r2SCAN-L predicts that the point defect V$_{\mathrm{S}}^{0}$ (site 2 of 2) in CuIrS$_2$ (P2$_1$/m) (32-atom cell, from the pure elements) (remark: doubtful: it includes the strain energy of another functional's geometry) has a formation enthalpy of 2.28 eV.
DFT-LDA gives ordered Sc$_2$In$_{0.5}$Ga$_{0.5}$ (Amm2) a DOS near E$_F$ (about ±0.4 eV) of 1.218 states/eV per atom.
HSE06 hybrid DFT gives the point defect V$_{\mathrm{P}}^{0}$ (5-fold site) in Ca$_2$Pt$_2$Pd$_2$P$_3$ (I-4m2) (36-atom cell, from the pure elements) (remark: doubtful: it includes the strain energy of another functional's geometry) a formation enthalpy of 2.77 eV.
BLYP predicts that a (100)-oriented surface of CaMg$_5$Ga$_2$ (Immm) (10.1 Å film) (remark: doubtful: it includes the strain energy of another functional's geometry) has a surface formation energy of 0.60 J/m^2.
DFT (PBEsol) predicts that the point defect Sr$_{\mathrm{La}}$ in m-lanthanum niobate (1 in 4) has a ΔE$_{sub}$ of 4.16 eV.
r2SCAN+SOC predicts that a sheet of V$_2$Se$_3$ has an E$_{vac}$ − E$_{CBM}$ of 5.13 eV.
rev-vdW-DF2 predicts that Sn$_2$GeSSe$_5$ (Cm) has an atomic volume of 24.8 Å³ per atom.
DFT (PBEsol) predicts that Mg$_4$Pd$_5$Cu (P4/mmm) has a DOS near E$_F$ (about ±0.4 eV) of 0.304 states/eV per atom.
BEEF-vdW gives KAg2AlF6 (R-3) a calculated widest band gap in the vicinity of the Fermi level of 2.840 eV and a calculated energy gap between occupied and unoccupied states of 2.840 eV.
DFT (PBEsol) predicts that the point defect Ca$_{\mathrm{Mg}}$ in MgLa$_2$MnO$_6$ (R-3) (1 in 4) has a calculated widest band gap in the vicinity of the Fermi level of 1.680 eV and a calculated energy gap between occupied and unoccupied states of 1.680 eV.
r2SCAN meta-GGA predicts that a neutral O vacancy (next to 2 Ta) in Pb2FeTaO6 (Amm2) (30-atom cell) (remark: not the ground state) has a total magnetization of the cell of 13 μB and a highest spin moment of any atom of 3.788 μB.
DFT (PBEsol) gives the point defect Al$_{\mathrm{Si}}$ in YPt$_2$Si (Pnma) (1 in 8) a ΔE$_{sub}$ of 0.15 eV.